Computed values

## CuBe2InS4 in I-42m
r2SCAN, without spin-orbit coupling, over all directions results
average electron effective mass: 0.32 m_e

## Pb2MgUO6 in P21/c
HSE06 with spin-orbit coupling where it matters, over all directions results
average electron effective mass: 6.95 m_e

## Sc4O4Se3 in Amm2, No. 38
r2SCAN+rVV10, without spin-orbit coupling, over all directions results
average electron effective mass: 0.19 m_e

## Li2CaSiO4 in I-42m, No. 121
r2SCAN results
average electron effective mass: 0.52 m_e

## Cs3VSe4 in I-43m, No. 217
r2SCAN, without spin-orbit coupling, over all directions results
average electron effective mass: 1.47 m_e

## scheelite-type ThGeO4
r2SCAN, without spin-orbit coupling, over all directions results
average electron effective mass: 0.76 m_e

## Pb3Ti2O7 in I4/mmm, No. 139
HSE06 with spin-orbit coupling where it matters, over all directions results
average electron effective mass: 0.71 m_e

## Sc3IrO6 in R-3, No. 148
r2SCAN, over all directions results
average electron effective mass: 3.85 m_e